an O vacancy with added N near the interface of amorphous Al2O3 on amorphous InGaZnO4, 0.2 Å into the amorphous InGaZnO4 from interface 1 by r2SCAN meta-GGA (remark: one site in one model; shallow levels aren't counted; includes a wider rearrangement of the stack) -> stable defect charge at E<sub>F</sub> − E<sub>V</sub> = 0, with E<sub>V</sub> that of a-InGaZnO<sub>4</sub> 4 e, defect charge state with the Fermi level at the conduction band edge of amorphous InGaZnO<sub>4</sub> -1 e
amorphous Si<sub>3</sub>N<sub>4</sub> with 4.3 NH<sub>2</sub> and 4.3 NH per 100 Å² of surface, reaction N-H* + Ru(tmm)(CO)3 → N-Ru(CO)3(tmm·H)* (Ru(tmm)(CO)3 = tricarbonyl(trimethylenemethane)ruthenium) at a full inhibitor layer of benzotriazole (bound by benzotriazole + NH2* → C6H4N3* + NH3; 3.4 per nm²), less one molecule per cell,, at a gas pressure of 10 Pa, in a 1.16 nm² simulation cell by transition-state theory on rev-vdW-DF2//r²SCAN+rVV10 (remark: not checked against measurements; from a constrained structure, not a true saddle; its edge-sharing tetrahedra may be unusually reactive; one patch of a glass that a learned potential made; the product can fall back, so it assumes a further step that takes 1 s; the slab has a lower form; the true top may be higher; with estimated vibrations) -> log₁₀ of the net reaction rate per surface site (s⁻¹) at 150 °C, side reactions ignored -21.7, log₁₀ of the net reaction rate per surface site (s⁻¹) at 250 °C, side reactions ignored -20.1, log₁₀ of the net reaction rate per surface site (s⁻¹) at 350 °C, side reactions ignored -19.0